DFT results

DFT (r2SCAN) predicts that KAlTe2 (space group C2) has an energy of formation of -0.9 eV/atom. r²SCAN+rVV10 predicts that V₅Ag (space group Cmmm, #65) has a volume of 14 Å³/atom. DFT (LDA) predicts that Zr2CS MAX phase (space group P63/mmc) (+3% biaxial strain in the (10-10) plane, other dimensions held) has a density of states within about 0.2 eV of the Fermi level of 0.221 states/eV per atom. DFT (PBEsol) gives Sr₂Mg₂Ag₄Al₃In (space group Cm, #8) a density of states within about 0.4 eV of the Fermi level of 0.415 states/eV per atom, a shear modulus (Hill average) of 28.85 GPa, a Young's modulus (Hill average) of 73.67 GPa, a highest zone-centre vibration of the computed cell of 282.9 cm⁻¹, an energy of mixing from SrMgAg2In2 and SrMgAg2Al2 in the P-3m1 structure of 2.428 meV/atom and a Poisson's ratio (Hill average) of 0.277. AM05 gives HfS (hafnium monosulfide) (space group I4₁md, #109) (under biaxial strain of -3% in the (001) plane) a lowest optical phonon at the zone centre (negative if imaginary) of 130.5 cm⁻¹. DFT (PBEsol) gives CsRb₃HFBr₂ (space group Pm, #6) (remark: doubtful) a hole mass (harmonic mean over directions) of 2.466 m_e. PBEsol+D3 gives BaPbS₂ (space group Pm, #6) an energy of formation of -1.6 eV/atom. DFT (PBEsol) predicts that Ba₂NiAgN (space group P4/mmm, #123) (remark: without LO-TO splitting) has a top optical phonon of 782 cm-1.